Calculated properties

Within r2SCAN+rVV10, Se6 Te4 W5 (space group #164) (on the lattice of Pt5Se6Te4) is found to have a compression modulus of 68 GPa.